First-principles data

4H-silicon carbide, S-Mg pair (SC–MgSi), 4H structure, net charge +1, C3v-symmetric geometry
functional: PBEsol at r²SCAN's lattice
average Mg–C bond length (3 bonds of the defect Mg, 96-site supercell, single k-point): 2.039 Å